DFT (r2SCAN) run on KPb [I41/acd] finished: calculated minimum direct band gap with spin-orbit coupling = 0.82 eV